| Crystal | Symmetry | Case | Method | Remark | Result |
|---|---|---|---|---|---|
| amorphous In-Ga oxide (In:Ga = 1:2) | - | O atom (bonded to 3 In and 1 Ga; 2.80 Å from the defect) at an O vacancy (charge 0; the missing O was bonded to 2 Ga; nearest metals Ga at 1.6 Å, Ga at 1.7 Å, Ga at 2.6 Å, In at 3.3 Å and In at 3.5 Å) | DFT (r2SCAN) | such values missed their lab check; a learned potential made the glass | ¹⁷O QCC (C_Q) 3.30 MHz; EFG asymmetry parameter η 0.33 |
| CCHCHCC adsorbed on the (110) facet of Mo5Si3 with Si as the terminating layer | - | - | r2SCAN+rVV10//rev-vdW-DF2 | the same calculation in rev-vdW-DF2 missed its lab check | formation energy w.r.t. CH4(g) + H2(g) 7.52 eV |
| palladium volume diffusion in crystalline fcc iridium | - | - | RPBE | the same calculation in r2SCAN missed its lab check | Pd–V pair migration energy (Ir sites) 2.44 eV |
| tantalum diboride (TaB2) | P6/mmm, hexagonal | vacancy-assisted Cd migration, on Ta's site, paired with a vacancy of Ta | PBEsol on r2SCAN geometries | the same calculation in r2SCAN missed its lab check; a structure wasn't relaxed in its final electronic state | activation energy of diffusion at a fixed vacancy concentration 6.21 eV |